Simulation summary

## SnGe13 [Imm2], neutral Ge vacancy (site 2 of 7), 28-atom cell, Ge-rich
DFT-LDA results
ΔE_f: 1.8 eV

## H3OBr, neutral H vacancy defect in a sheet, pure-element reservoirs, 35-atom supercell
HSE06 hybrid DFT results
ΔE_f: 2.4 eV

## In5PdY3 [P31m], neutral native In interstitial, pure-element reservoirs, 27-atom supercell
N12 results
remark: doubtful: it includes the strain energy of another functional's geometry
ΔE_f: 1.9 eV

## Ag5Cu6Al [Cm], neutral Ag vacancy (next to 5 Ag, 2 Al and 5 Cu), 36-atom cell, from the pure elements
GGA-PBEsol results
ΔE_f: 1.0 eV

## Al2Ta3Zr3C4 [P3m1], neutral Al-on-Zr antisite defect (site 3 of 3), pure-element reservoirs, 36-atom supercell
MACE-MPA-0 (machine-learned potential) results
ΔE_f: 3.8 eV

## AlGa3As4 [P2_1], neutral Ga-on-As antisite defect (site 4 of 4), pure-element reservoirs, 64-atom supercell
GGA-PBEsol results
ΔE_f: 1.1 eV

## VTiO3 [R32], neutral Ti-on-vanadium antisite defect, pure-element reservoirs, 40-atom supercell
MS0 results
remark: not the ground state; doubtful: it includes the strain energy of another functional's geometry
ΔE_f: -0.8 eV

## TiHf4S4Se6 [P3m1], neutral Hf vacancy defect (site 3 of 4), pure-element reservoirs, 45-atom supercell
mBEEF results
remark: doubtful: it includes the strain energy of another functional's geometry
ΔE_f: 7.3 eV